[DFT-r2SCAN] Ta5Cu (Cmmm, No. 65): crystal density = 15.67 g/cc, mean nearest-neighbour distance = 2.779 Å, a = 4.481 Å, b = 10.23 Å, lattice parameter c = 4.479 Å, average Ta-site bond length (first coordination sphere) = 2.954 Å